lone Ru adatom on the Si-alloyed Cu(100) surface, with Si in 25% of top-layer sites
functional: transition-state theory on r2SCAN+rVV10
remark: not checked against measurements; the adatom is metastable, as it's lower once it enters or rearranges the surface; functionals disagree on its spin; the added element's arrangement is assumed; the prefactor is assumed, and may be tenfold off
exchange rate per path with a surface atom at 25 °C: 3.7e+09 s⁻¹
exchange rate per path with a surface atom at 100 °C: 1.5e+10 s⁻¹
exchange rate per path with a surface atom at 250 °C: 7.6e+10 s⁻¹
exchange rate per path with a surface atom at 400 °C: 1.9e+11 s⁻¹

a single W adatom on one layer of pseudomorphic Pt on W(110)
functional: transition-state theory on RPBE with r2SCAN+rVV10's prefactor
remark: not checked against measurements; the added element's arrangement is assumed; the prefactor is assumed, and may be tenfold off
exchange rate per path with a surface atom at 25 °C: 3300 s⁻¹
exchange rate per path with a surface atom at 100 °C: 210000 s⁻¹
exchange rate per path with a surface atom at 250 °C: 2.4e+07 s⁻¹
exchange rate per path with a surface atom at 400 °C: 3.3e+08 s⁻¹

lone Cu adatom on the Bi-alloyed Co(0001) surface, with Bi in 25% of top-layer sites
functional: transition-state theory on RPBE
remark: not checked against measurements; the adatom is metastable, as it's lower once it enters or rearranges the surface; the added element's arrangement is assumed; the prefactor is assumed, and may be tenfold off
exchange rate per path with a surface atom at 25 °C: 9.8 s⁻¹
exchange rate per path with a surface atom at 100 °C: 1800 s⁻¹
exchange rate per path with a surface atom at 250 °C: 710000 s⁻¹
exchange rate per path with a surface atom at 400 °C: 1.9e+07 s⁻¹

isolated Mo adatom on Mo(110) with 0.25 ML of Pt substituted into the surface layer
functional: transition-state theory on r2SCAN+rVV10
remark: not checked against measurements; the added element's arrangement is assumed; the prefactor is assumed, and may be tenfold off
exchange rate per path with a surface atom at 25 °C: 1.1e-07 s⁻¹
exchange rate per path with a surface atom at 100 °C: 0.00087 s⁻¹
exchange rate per path with a surface atom at 250 °C: 23 s⁻¹
exchange rate per path with a surface atom at 400 °C: 6700 s⁻¹

single Mo adatom on 1 ML pseudomorphic Mo/Ta(110)
functional: transition-state theory on r2SCAN+rVV10
remark: not checked against measurements; the added element's arrangement is assumed; the prefactor is assumed, and may be tenfold off
exchange rate per path with a surface atom at 25 °C: 4.9e-11 s⁻¹
exchange rate per path with a surface atom at 100 °C: 1.6e-06 s⁻¹
exchange rate per path with a surface atom at 250 °C: 0.23 s⁻¹
exchange rate per path with a surface atom at 400 °C: 160 s⁻¹